HSE predicts that the (La_Hf–Nb_Hf) defect complex in monoclinic hafnia [#14] (charge +2, spin 1, about C1 symmetry, nucleus: Hf with 7 O at 2.00 to 2.42 Å, 7.44 Å from the atom with the most spin) (remark: the isotropic part lacks core polarization) has a principal ¹⁷⁷Hf hyperfine value (smallest in size) of -11.5 MHz, a principal ¹⁷⁷Hf hyperfine value (middle in size) of -12.6 MHz and a principal ¹⁷⁷Hf hyperfine value (largest in size) of -13.6 MHz.